formula & system & functional & remark & core-level O 1s binding-energy shift (relative to O bonded to C in gaseous Hacac, after adding the adsorbate-free surface's work function) [eV] \\
\hline
Ru(0001), with a quarter layer of O in hcp hollows (2×2) & O atom (bonded to C, and to Ru of the surface; accepting an H bond from O) of intact adsorbed acetylacetone (enol), coverage 0.99 per nm² & PBEsol ΔSCF on r2SCAN+rVV10 geometries & not checked against measurements & -0.44 \\